Simulation summary

| crystal | system | functional | remark | result |
|---|---|---|---|---|
| isolated system of one neutral oxygen atom and one neutral gallium atom | lowest state found, head-on (180° c.m. scattering), c.m. energies | scalar-relativistic ωB97M-V | not checked against measurements | classical turning point at 1 eV 1.306 Å; classical turning point at 3 eV 1.261 Å; classical turning point at 10 eV 1.158 Å; classical turning point at 30 eV 1.007 Å; classical turning point at 100 eV 0.789 Å; classical turning point at 300 eV 0.579 Å |
| isolated system of one neutral fluorine atom and one neutral mercury atom | lowest state found, head-on (180° c.m. scattering), c.m. energies | scalar-relativistic PBE0 | not checked against measurements | classical turning point at 1000 eV 0.516 Å; classical turning point at 3000 eV 0.3502 Å |